Calculated properties

We ran LDA on CuInSiO₄ (I2₁2₁2₁) (external pressure of 3 GPa) and found that its density of states within about 0.4 eV of the Fermi level is 0.305 states/eV per atom.
We ran revPBE on ZnFe2S4 (Fd-3m) (remark: doubtful) and found that its density of states within about 0.4 eV of the Fermi level is 0.741 states/eV per atom and its spin polarisation near the Fermi level is -84.27 %.
We ran PBE on Nb₅N₆ (P6₃/mcm) ((11-20) biaxial strain, ε = -1%) (remark: doubtful) and found that its density of states within about 0.4 eV of the Fermi level is 0.281 states/eV per atom.
We ran PBEsol on Hf3NbO8 (Pmm2) (remark: doubtful) and found that its density of states within about 0.4 eV of the Fermi level is 0.309 states/eV per atom.
We ran PBEsol on Mo6SbS8 (R-3) (+4.5% biaxial strain in the (0001) plane, other dimensions held) and found that its density of states within about 0.4 eV of the Fermi level is 0.491 states/eV per atom, its energy relative to the unstrained cell is 34.98 meV/atom and its mean in-plane stress, positive in tension is 6.013 GPa.
We ran PBEsol on Sc₃Co₂Ge₃ (Cmcm) ((001) biaxial strain, ε_∥ = +2%, ε_⊥ = 0) and found that its density of states within about 0.4 eV of the Fermi level is 0.696 states/eV per atom, its energy relative to the unstrained cell is 10.97 meV/atom and its mean in-plane stress, positive in tension is 5.354 GPa.
When ordered Sn₀.₂₅Ge₀.₇₅ (P-4m2) (ordered, space group P-4m2) is calculated with LDA, the density of states within about 0.4 eV of the Fermi level is 0.083 states/eV per atom.
We ran LDA (VWN) on VCoSi (Pnma) and found that its density of states within about 0.4 eV of the Fermi level is 0.807 states/eV per atom.
When ordered Sn₁.₅Si₃.₅C (P3m1) (external pressure of 8 GPa) is calculated with r2SCAN, the density of states within about 0.4 eV of the Fermi level is 0.217 states/eV per atom.
We ran PBEsol on Nb5Si3 (I4/mcm) and found that its density of states within about 0.4 eV of the Fermi level is 0.427 states/eV per atom.
We ran r2SCAN on NbW₃S₈ (Pmm2) and found that its density of states within about 0.4 eV of the Fermi level is 0.247 states/eV per atom.
We ran SCAN on HfTi₂N₃ (C2/m) and found that its density of states within about 0.4 eV of the Fermi level is 0.371 states/eV per atom.